Simulation summary

When Irᵢ in wurtzite gallium nitride in P6₃mc (charge 0, spin 1/2, about Cs symmetry, nucleus: Ga with 4 N at 1.88 to 1.96 Å, 3.63 Å from the atom with the most spin, mean of 2 alike) is calculated with PBEsol on HSE06 geometries, the quadrupole coupling eQVzz/h of ⁶⁹Ga is -9.68 MHz and the net spin on the atom (in its Voronoi cell) is 0.010 electrons.